Calculated properties

formula & case & functional & ⟨d(C–Si)⟩ (defect C, 3 neighbors, 64-site cell, 1 k-point) [Å] & ⟨d(S–Si)⟩ (defect S, 3 neighbors, 64-site cell, 1 k-point) [Å] \\
\hline
diamond cubic Si & complex formed by substitutional C and substitutional S, +1 charge state, C_3v configuration & RPBE at r²SCAN's lattice & 1.906 & 2.319 \\